pseudomorphically strained Pt thin film on an adsorbate-free ZrN(100) substrate, 3 atomic layers
functional: r2SCAN+rVV10
vacuum level relative to the Fermi level: 5.10 eV
shortest bond from the contact layer to a substrate N atom: 2.06 Å
mean Bader charge per first-layer atom: -0.32 e
absolute value of the Hirshfeld-projected spin moment per atom, top layer: 0.00 μB
d-band center (ε_d) of the topmost layer relative to E_F: -2.52 eV

isolated Ir adatom on Ir(111) biaxially stretched by 1.5%
functional: transition-state theory on RPBE with r2SCAN+rVV10's prefactor
remark: not checked against measurements
single-path hopping rate in the most favorable direction at 25 °C: 9300 s⁻¹
single-path hopping rate in the most favorable direction at 100 °C: 480000 s⁻¹
single-path hopping rate in the most favorable direction at 250 °C: 4.2e+07 s⁻¹
single-path hopping rate in the most favorable direction at 400 °C: 5.1e+08 s⁻¹

BF3 adsorbed on the clean m-HfO2(-111) surface, associative (non-dissociative) adsorption at 0.76 nm⁻²
functional: r2SCAN+rVV10
energy cost of deforming the surface to its adsorbed geometry: 1.06 eV
adsorbate preparation energy: 2.64 eV
interaction energy of the deformed adsorbate and surface: -6.26 eV
nonlocal correlation contribution to the adsorption energy (dispersion): -0.27 eV
ΔZPVE upon adsorption: 0.03 eV
top harmonic vibrational wavenumber of the adsorbate: 1296 cm⁻¹

monoclinic ZrO2(-111), hydroxylated (4.5 bridging OH per nm²), reaction butanal → C4H7O* + H* (as an enolate), 1.33 nm² periodic slab model
functional: r2SCAN+rVV10
length of the H-O bond created by the reaction, measured in the product: 1.00 Å
length of the O-Zr bond created by the reaction, measured in the product: 2.06 Å

the reaction Ru(acac)3(g) + 9/2 N2H4(g) → Ru(s) + 9 HCN(g) + 6 CO(g) + 15 H2(g), acac: acetylacetonate
functional: ωB97M-V with measured sublimation enthalpies
remark: this method missed its lab check
reaction enthalpy ΔH at T = 298 K: 13.46 eV

amorphous InGaZnO4, O atom (bonded to 3 In and 1 Ga; 3.91 Å from the defect) at an O vacancy (charge +2; the missing O was bonded to 2 In and 1 Ga; nearest metals Ga at 2.1 Å, In at 2.5 Å, In at 2.5 Å, Ga at 2.6 Å and Ga at 3.3 Å)
functional: LAK on r2SCAN geometries
remark: such values missed their lab check; a learned potential made the glass
oxygen-17 quadrupolar coupling C_Q: -1.29 MHz

single Cu atom on unsupported pristine monolayer hexagonal BN at 4% equibiaxial tensile strain
functional: rev-vdW-DF2 on r2SCAN+rVV10 geometries
remark: the same calculation in r2SCAN+rVV10 missed its lab check
adsorption energy at the most stable site, relative to the isolated atom (positive = bound): 0.42 eV
energy of the transition state for crossing the sheet, with the free atom as zero: 4.99 eV

Si(110) surface with H termination, reaction SiH4(g) + H* → SiH3* + H2(g) (exchange with a surface group; the molecule's Si atom gives one of its own H atoms to the leaving group, and takes the surface's) at a surface Si atom, 1.25 nm² simulation cell
functional: ωB97M-V//r2SCAN+rVV10 with a CCSD(T) cluster correction
remark: not checked against measurements
pre-reaction adsorption energy, negative when bound: -0.17 eV
energy of the separated products relative to the separated reactants: -0.05 eV
product-complex energy relative to the separated reactants (products adsorbed, not yet desorbed): -0.07 eV
desorption energy of the gaseous product: 0.02 eV

the gas-phase reaction IrCl3 + H2 → IrHCl2 + HCl
functional: CCSD(T)//ωB97M-V
remark: not checked against measurements; the program warned about an electronic state; oxidative addition wasn't searched
Δ‡H (one step, 298 K, from separated reactants): 16.9 kJ/mol

amorphous In-Ga oxide (In:Ga = 3:1), 12 O atoms (those within 4 Å of the defect) at an O vacancy holding one H (charge +1; as H on metal; the missing O was bonded to 4 In; nearest metals In at 2.0 Å, In at 2.4 Å, In at 2.5 Å, In at 2.6 Å and In at 3.2 Å)
functional: r2SCAN
remark: not checked against measurements; a learned potential made the glass; without the cell's charged background, about 0.2 eV higher per unit of positive charge
average initial-state O 1s BE shift vs. the same atoms in the defect-free cell: 0.05 eV

gas-phase reaction Si(CH3)3(NHSi(CH3)3) + SiF(OH)(OSiH3)2 → Si(CH3)3(OSiF(OSiH3)2) + Si(CH3)3(NH2), second reactant: a molecular model of a silanol beside a fluoride; surface modeled: silica
functional: transition-state theory with Eckart tunneling on ωB97M-V//ωB97X-D3(BJ)
remark: not checked against measurements
log₁₀ reaction probability per collision (100 °C, high-pressure limit): -16.2
log₁₀ reaction probability per collision (200 °C, high-pressure limit): -14.7
log₁₀ reaction probability per collision (300 °C, high-pressure limit): -13.8
log₁₀ reaction probability per collision (400 °C, high-pressure limit): -13.1

gaseous SnMe3(NMe2), name: (dimethylamido)trimethyltin
functional: r2SCAN-D4//ωB97X-D3(BJ)
remark: not checked against measurements
vertical ionization energy: 7.32 eV
adiabatic ionization energy: 6.75 eV

zircon-type O4SiZr, missing oxygen atom, global-minimum configuration found for each charge state
functional: DD-r2SCAN
remark: the supercell may bias an open shell's anisotropy; not checked against measurements
sensitivity of the defect formation energy to biaxial tensile strain in the (001) plane, charge state -1, electron chemical potential at the VBM: -14 meV/%
strain sensitivity of the defect formation energy under [100] uniaxial tensile stress, signed minimum over orientations (q = -1, Fermi level at VBM): -38 meV/%
upper limit over orientations of the formation energy vs. tensile strain slope, uniaxial stress along [100], charge -1, Fermi energy at the valence band edge: 25 meV/%

α-quartz O2Si (P3221, #154), pair made of arsenic on the silicon site and arsenic on the silicon site, charge +1, spin 1/2, about C1 symmetry, nucleus: As with 4 O at 1.68 Å, part of the defect, 3.15 Å from the atom with the most spin
functional: HSE06
remark: this charge is never the stable one; the isotropic part lacks core polarization; in a test radical the isotropic part was over 25% off the all-electron value
smallest-magnitude principal value of the ⁷⁵As hyperfine tensor: -5.01 MHz
intermediate-magnitude principal value of the ⁷⁵As hyperfine tensor: -15.7 MHz
⁷⁵As principal hyperfine coupling constant of largest magnitude: -20.4 MHz

an adlayer of atomic Co on Co(0001), 0.85 nm² cell
functional: rev-vdW-DF2
Φ(θ = 1.2 nm⁻²): 4.76 eV
average Bader charge per adsorbate at a coverage of 1.2 nm⁻²: 0.07 e
Φ(θ = 18.8 nm⁻²): 5.21 eV
average Bader charge per adsorbate at a coverage of 18.8 nm⁻²: -0.02 e

one additional N atom incorporated in an amorphous TaN matrix, in one cell, at the most stable site, with nearby atoms Ta 2.07, Ta 2.08, Ta 2.10, Ta 2.16, Ta 2.23 Å away
functional: r2SCAN
remark: a learned potential made the glass
wavenumber of the lowest of three localised nitrogen modes in a rigid host: 577 cm⁻¹
partial-Hessian vibrational frequency (only the N atom displaced, middle of three modes): 619 cm⁻¹
N vibrational frequency (frozen host, highest of three modes): 662 cm⁻¹